First-principles data

Formula & Symmetry & System & Method & Substitutional energy [eV] \\
\hline
Zr5Ge3 & No. 193 & Si_Ge defect, 1/12 substitution & DFT (PBEsol) & -0.03 \\